DFT results

Calculations on the reaction Ru(acac)2(CO)2* → Ru(CH3C(O)CHC(CH2)O)(acac)(CO)2* + H* on Ru(0001) precovered with 1.9 acac per nm² (1.59 nm² cell, acac: acetylacetonate) with RPBE//rev-vdW-DF2 (remark: any barrier to entering the layer is left out) yield a transition-state energy referenced to the vapor-phase reactant of 2.43 eV.
With optB88-vdW//rev-vdW-DF2, we obtain for Rh(acac)3* → Rh(acac)2* + acac* on O-precovered Rh(111) (5.1 O/nm²) (1.57 nm² cell, acac: acetylacetonate) (remark: the same calculation in rev-vdW-DF2 missed its lab check on clean surfaces' barriers; any barrier to entering the layer is left out; DFT didn't follow the whole path) a transition-state energy referenced to the vapor-phase reactant of -0.68 eV.
With rev-vdW-DF2, we obtain for the reaction Ir(MeCp)(chd)* → Ir(cyclo[CH2CHCHCHCHCH])(MeCp)* + H* on Ir(111) precovered with 1.2 (MeCp) per nm² (1.61 nm² cell, chd: 1,3-cyclohexadiene) (remark: this method missed its lab check on clean surfaces' barriers; any barrier to entering the layer is left out) a transition-state energy referenced to the vapor-phase reactant of -0.37 eV.
Calculations on the dissociation of SiCl₃N(C(CH₃)(NCH(CH₃)₂))(CH(CH₃)₂)* into SiCl₂N(C(CH₃)(NCH(CH₃)₂))(CH(CH₃)₂)* and Cl* on the Si-terminated CoSi₂(111) surface with rev-vdW-DF2 (remark: this method missed its lab check) yield a transition-state energy referenced to the vapor-phase reactant of 0.75 eV.
Calculations on the reaction SiClF3* → SiClF2* + F* on Co/Si-terminated CoSi(100) with RPBE//rev-vdW-DF2 (remark: only an estimate, as no saddle converged) yield a transition-state energy referenced to the vapor-phase reactant of 1.09 eV.
Calculations on N2H4* → 2 NH2* on O-precovered Mo(110) (10.7 O/nm²) (1.12 nm² cell) with rev-vdW-DF2 (remark: this method missed its lab check on clean surfaces' barriers; the layer has a lower arrangement that the search missed; any barrier to entering the layer is left out) yield a transition-state energy referenced to the vapor-phase reactant of -1.07 eV.
Calculations on cleavage of iodine from surface-bound SiI₃N(CH₃)₂, with SiI₂N(CH₃)₂ and I both staying adsorbed, on tetragonal MoSi₂(112) terminated by silicon with RPBE//rev-vdW-DF2 yield a transition-state energy referenced to the vapor-phase reactant of 0.77 eV.
With RPBE//rev-vdW-DF2, we obtain for AlH₂I* → AlHI* + H* on Al/Rh-terminated RhAl(110) a transition-state energy referenced to the vapor-phase reactant of -2.60 eV.
With RPBE//rev-vdW-DF2, we obtain for AlH₂F(ads) → AlHF(ads) + H(ads) on Al-terminated γ-TiAl(110) a transition-state energy referenced to the vapor-phase reactant of -1.39 eV.
With RPBE//rev-vdW-DF2, we obtain for the reaction SiI4* → SiI3* + I* on Si-terminated TiSi(210) (axes b < c < a) (remark: it probably has a faster way to split) a transition-state energy referenced to the vapor-phase reactant of -0.73 eV.
Calculations on the reaction SiF4* → SiF3* + F* on Si-terminated IrSi(011) (axes b < a < c) with RPBE//rev-vdW-DF2 yield a transition-state energy referenced to the vapor-phase reactant of 1.02 eV.
Calculations on SiI₃CH₃(ads) → SiI₂CH₃(ads) + I(ads) on the Cu(111) surface with RPBE//rev-vdW-DF2 yield a transition-state energy referenced to the vapor-phase reactant of 0.82 eV.
Calculations on cleavage of hydrogen from surface-bound CH₃CH₂CH₃, with CH₃CH₂CH₂ and H both staying adsorbed, on tetragonal WSi₂(112) terminated by silicon with RPBE//rev-vdW-DF2 yield a transition-state energy referenced to the vapor-phase reactant of 1.79 eV.
With RPBE//rev-vdW-DF2, we obtain for the reaction Ni(CH2CHCH2)(Cp)* → Ni(Cp)* + CH2CHCH2* on Al/Ni-terminated NiAl(110) (remark: DFT didn't follow the whole path) a transition-state energy referenced to the vapor-phase reactant of 1.99 eV.
Calculations on the reaction Si₃H₈(a) → SiH₃SiHSiH₃(a) + H(a) on δ-Ni₂Si(100), Ni termination, b < a < c axis convention with optB88-vdW//rev-vdW-DF2 (remark: the same calculation in rev-vdW-DF2 missed its lab check; the barrier may be too low, as DFT didn't follow the whole path; it probably has a faster way to split) yield a transition-state energy referenced to the vapor-phase reactant of -2.74 eV.
With r2SCAN+rVV10//rev-vdW-DF2, we obtain for the reaction CH3C(CH3)O* → CH3CCH3* + O* on Si-terminated C49-TiSi2(021) (axes a < c < b) (remark: the same calculation in rev-vdW-DF2 missed its lab check) a transition-state energy referenced to the vapor-phase reactant of -1.05 eV.
With rev-vdW-DF2, we obtain for the reaction RuO4* → RuO3* + O* on Al-terminated RuAl(100) precovered with 16.7 O per nm² (1.07 nm² of surface per periodic cell) (remark: this method missed its lab check on clean surfaces' barriers; the layer has a lower arrangement that the search missed; the surface itself rearranges; the layer rearranges into a lower form than its reference; a reactant or product has no intact minimum) a transition-state energy referenced to the vapor-phase reactant of -3.62 eV.
With RPBE//rev-vdW-DF2, we obtain for cyclo[CH(SiI₃)CHCHCHCH]* → Cp(ads) + SiI₃* on the Si-terminated (101̄2) surface of TaSi₂ a transition-state energy referenced to the vapor-phase reactant of 1.16 eV.
Calculations on the reaction cyclo[CH(SiI3)CHCHCHCH]* → (Cp)* + SiI3* on Sc/Si-terminated ScSi(010) (axes c < a < b) with RPBE//rev-vdW-DF2 (remark: it probably has a faster way to split; only an estimate, as no saddle converged; a reactant or product has no intact minimum) yield a transition-state energy referenced to the vapor-phase reactant of -0.21 eV.
Calculations on SiH₃I* → SiH₂I* + H* on Si/Ti-terminated Ti₅Si₃(0001) with optB88-vdW//rev-vdW-DF2 (remark: the same calculation in rev-vdW-DF2 missed its lab check; the program warned about an electronic state; the barrier may be too low, as DFT didn't follow the whole path; it probably has a faster way to split) yield a transition-state energy referenced to the vapor-phase reactant of -2.38 eV.
With RPBE//rev-vdW-DF2, we obtain for the reaction Ni(iPr-amd)2* → Ni(CH3CH(CH3)NC(CH2)NCH(CH3)CH3)(iPr-amd)* + H* on Ni/Si-terminated NiSi(111) precovered with 2.6 Si per nm² (1.54 nm² cell, iPr-amd: N,N'-diisopropylacetamidinate) a transition-state energy referenced to the vapor-phase reactant of 2.21 eV.
With r2SCAN+rVV10//rev-vdW-DF2, we obtain for AlH₂I* → AlHI* + H* on Al/Ir-terminated IrAl(110) (remark: the same calculation in rev-vdW-DF2 missed its lab check) a transition-state energy referenced to the vapor-phase reactant of -4.16 eV.
With rev-vdW-DF2, we obtain for the reaction NbCp(CO)4* → Nb(cyclo[CCHCHCHCH])(CO)4* + H* on Si-terminated NbSi2(10-12) precovered with 15.6 Nb per nm² (2.05 nm² of surface per periodic cell) (remark: this method missed its lab check on clean surfaces' barriers; the barrier may be too high, as the path starts above the reactants' lowest state) a transition-state energy referenced to the vapor-phase reactant of -6.98 eV.
With r2SCAN+rVV10//rev-vdW-DF2, we obtain for the reaction Cu(hfac)(vtms)* → Cu(CF3C(O)CC(CF3)O)(vtms)* + H* on Al-terminated θ-CuAl2(001) precovered with 15.9 Al per nm² (1.83 nm² cell, hfac: hexafluoroacetylacetonate, vtms: vinyltrimethylsilane, SiC5H12) (remark: the same calculation in rev-vdW-DF2 missed its lab check on clean surfaces' barriers; the barrier may be far too high, as the path may not begin at the reactant's lowest pose) a transition-state energy referenced to the vapor-phase reactant of -0.40 eV.